Computed values

Crystal  Case  Functional  Remark  Thermodynamic threshold energy at 0 K [eV]
the gas-phase dissociative electron attachment e⁻ + CH2FCF2 → CH2FCF + F⁻  parent molecule: 1,1,2-trifluoroethyl radical  PBE0-D3(BJ)//ωB97X-D3(BJ)  not checked against measurements  1.57